Simulation summary

Within r2SCAN, Ca₅PtGa₂ [I4/mcm] is found to have a Ca 3d partial density of states at the Fermi level per eV per Ca atom of 0.45, a Pt 5d partial density of states at the Fermi level per eV per Pt atom of 0.10, a Ga 4s partial density of states at the Fermi level per eV per Ga atom of 0.029 and a Ga 4p partial density of states at the Fermi level per eV per Ga atom of 1.03. Fr₆At₂Br₃ [C2/m] was studied in r2SCAN+rVV10, where its net μ_spin (SOC) equals 0.94 μB per formula unit. LaPt₂Al₂ [P4/nmm] was studied in r2SCAN, where its absorption cross section per unit volume of a small sphere in water from 400 to 700 nm equals 26 μm²/μm³ and its absorption cross section per unit volume of a small sphere in water from 700 to 1350 nm equals 5.9 μm²/μm³. Within r2SCAN, LaAu₂(SO₄)₄ [C2/m] is found to have an average Bader charge of La of 2.43 e, an average Bader charge of Au of 1.18 e, an average Bader charge of S of 4.07 e and an average Bader charge of O of -1.32 e. Within r2SCAN, Ti₃SiN [Cmcm] is found to have an absorption cross section per unit volume of a small sphere in water from 400 to 700 nm of 16 μm²/μm³ and an absorption cross section per unit volume of a small sphere in water from 700 to 1350 nm of 5.4 μm²/μm³. C₈H₁₁ClN₄S [P1̄] was studied in HSE06, where its computed energy gap equals 3.84 eV. Within r2SCAN shifted to the HSE06 gap, ZnGa₂S₄ [P4̄2m] is found to have an ordinary refractive index at 589 nm of 2.43 and a refractive index at 589 nm for light polarized along c of 2.45. Cr₅Se₆S₂ [P3̄m1] was studied in r2SCAN, where its avg. Bader vol. (Cr) equals 10.2 Å3, its avg. Bader vol. (Se) equals 26.2 Å3 and its avg. Bader vol. (S) equals 25.2 Å3.